According to r²SCAN, Cu1 O5 Ru1 Sr1 (space group C2/c, #15) has a unit-cell parameter a of 6.424 Å, a unit-cell parameter b of 9.259 Å and a c-axis lattice parameter of 7.196 Å.

According to r²SCAN, the point defect Co_Si in diamond cubic silicon (space group Fd-3m, #227) (sublattice concentration 1/32) has a unit-cell parameter a of 5.422 Å, a ⟨d⟩ from the doped site to its 4 NNs of 2.257 Å and an atomic volume change ΔΩ/Ω0 of -0.957 %.

At the PBEsol level, Fe2 Mn1 Ni3 (space group Amm2, #38) shows a unit-cell parameter a of 3.521 Å, a unit-cell parameter b of 3.432 Å, a c-axis lattice parameter of 10.78 Å, a ρ of 8.738 g cm⁻³, a mean NN distance of 2.448 Å and a closest atom–atom distance of 2.429 Å.

At the PBEsol level, a (010) film of GdSi (about 8 Å thick) shows a unit-cell parameter a of 5.692 Å, a unit-cell parameter b of 7.890 Å, a mean NN distance of 2.680 Å and a distance between the outermost atomic planes of 5.867 Å.

According to r²SCAN+D3(BJ), the point defect Po_Te in Se4 Te1 V1 (space group C2/m, #12) (sublattice concentration 1/6) has a unit-cell parameter a of 12.24 Å, a unit-cell parameter b of 3.663 Å, a c-axis lattice parameter of 6.677 Å, a ⟨d⟩ from the doped site to its 6 NNs of 2.806 Å and an atomic volume change ΔΩ/Ω0 of 0.481 %.

At the r²SCAN level, the point defect Cd_In (site 2 of 2) in In3 Pt12 Zr1 (space group P4/mmm, #123) (sublattice concentration 1/6) shows a unit-cell parameter a of 4.018 Å, a c-axis lattice parameter of 16.02 Å, a ⟨d⟩ from the doped site to its 12 NNs of 2.847 Å and an atomic volume change ΔΩ/Ω0 of -0.122 %.

According to r²SCAN, La substituting for Sc in pyrochlore Sc2Si2O7 (space group Fd-3m) (1 in 8) has a unit-cell parameter a of 9.401 Å, a ⟨d⟩ from the doped site to its 2 NNs of 2.272 Å and an atomic volume change ΔΩ/Ω0 of 3.282 %.

At the r²SCAN level, the point defect Cd_Ag (next to 9 Ag and 5 Sc) in Ag3 Sc2 (space group I4/mmm, #139) (sublattice concentration 1/15) shows a unit-cell parameter a of 3.505 Å, a c-axis lattice parameter of 15.71 Å, a ⟨d⟩ from the doped site to its 14 NNs of 3.119 Å and an atomic volume change ΔΩ/Ω0 of 0.762 %.